α-cristobalite SiO2(101) with 4.9 single silanols per nm², reaction O-Sn(tBu)(NMe2)2* + NH3 → O-Sn(tBu)(NH2)(NMe2)* + HNMe2 (co-reactant's ligand exchange; following O-H* + Sn(tBu)(NMe2)3 → O-Sn(tBu)(NMe2)2* + HNMe2; the grafted Sn is bonded to one O of the surface), 1.63 nm² cell by transition-state theory on rev-vdW-DF2//r2SCAN+rVV10 (remark: r2SCAN+rVV10 missed its lab check on barriers; a lower path may exist) => log10 reaction rate (s⁻¹ per free site, from the gas, 1 Torr, 100 °C) -1.4, log10 reaction rate (s⁻¹ per free site, from the gas, 1 Torr, 200 °C) -0.7, log10 reaction rate (s⁻¹ per free site, from the gas, 1 Torr, 300 °C) -0.3, log10 reaction rate (s⁻¹ per free site, from the gas, 1 Torr, 400 °C) 0.0, base-10 logarithm of the forward reaction rate constant (s⁻¹) from the adsorbed complex at 100 °C 1.4, base-10 logarithm of the forward reaction rate constant (s⁻¹) from the adsorbed complex at 200 °C 3.6
amorphous Si3N4 with 4.3 F and 4.3 NH per nm², etch step (*N)2(*NH)SiF + HF(g) → (*N)(*NH)SiF2 + *NH (HF breaking the Si-N back bond (to *N)), at the Si that starts bonded to F at 1.59, N at 1.69, N at 1.80 and N at 1.84 Å, whose 1.80 Å bond breaks, 1.16 nm² cell by transition-state theory on r2SCAN+rVV10 (remark: this method missed its lab check on barriers; its edge-sharing tetrahedra may be unusually reactive; one patch of a glass that a learned potential made; one site of one small amorphous model; the surface is metastable, as it has a lower form) => log10 reaction rate (s⁻¹ per free site, from gas, 1 Torr, 25 °C) -8.8, log10 reaction rate (s⁻¹ per free site, from gas, 1 Torr, 250 °C) -4.2, log10 reaction rate (s⁻¹ per free site, from gas, 1 Torr, 600 °C) -1.6, log10 k (k in s⁻¹, reaction from the adsorbed state, 25 °C) -6.9, log10 k (k in s⁻¹, reaction from the adsorbed state, 250 °C) 1.1, log10 k (k in s⁻¹, reaction from the adsorbed state, 600 °C) 5.3
Cl-terminated Si(111) with one Cl per top-layer Si atom, etch step F2(g) → F (on its neighbour Si) + F (on the site's own Si), with the surface's Si-Si and Si-Si (the named bond) parted, and Si-Cl formed (the first reaction of F2 near the Si-Si back bond of (*Si)2SiCl2; once the site has reacted with 1 Cl2), 1.15 nm² cell by transition-state theory on RPBE//r2SCAN+rVV10 (remark: r2SCAN+rVV10 missed its lab check on barriers; a structure isn't fully relaxed; an adsorbed atom starts beneath the surface; another bond may react more easily; includes the strain of a crowded layer) => log10 of the rate per empty site in s⁻¹ for gas-phase reactant at 1 Torr crossing the barrier at 25 °C -10.6, log10 of the rate per empty site in s⁻¹ for gas-phase reactant at 1 Torr crossing the barrier at 250 °C -4.5, log10 of the rate per empty site in s⁻¹ for gas-phase reactant at 1 Torr crossing the barrier at 600 °C -1.1
Ge(110) with H termination away from the reaction site, reaction Si2Cl6(g) → Si2Cl5* + Cl* (dissociative adsorption) at two bonded surface atoms (bare Ge and bare Ge), 1.36 nm² cell by transition-state theory on HSE06-D3(BJ)//r2SCAN+rVV10 with a ωB97M-V cluster correction (remark: r2SCAN+rVV10 missed its lab check on barriers) => base-10 logarithm of the per-site rate (s⁻¹, per free site) of barrier crossing from the gas at 1 Torr and 300 °C -0.4, base-10 logarithm of the per-site rate (s⁻¹, per free site) of barrier crossing from the gas at 1 Torr and 400 °C -0.3, base-10 logarithm of the per-site rate (s⁻¹, per free site) of barrier crossing from the gas at 1 Torr and 500 °C -0.2, log10 of the surface reaction rate constant in s⁻¹, starting from the adsorbed state, at 300 °C 6.9, log10 of the surface reaction rate constant in s⁻¹, starting from the adsorbed state, at 400 °C 7.6, log10 of the surface reaction rate constant in s⁻¹, starting from the adsorbed state, at 500 °C 8.2